At the r2SCAN+rVV10 level, an NbOI2-type monolayer of TaOF2 (relaxed from a polar start) (remark: this method missed its lab check; it has no polar well; another form is lower than the polar one) shows a polar displacement of the metals along the metal-oxygen chain axis of 0.000 Å.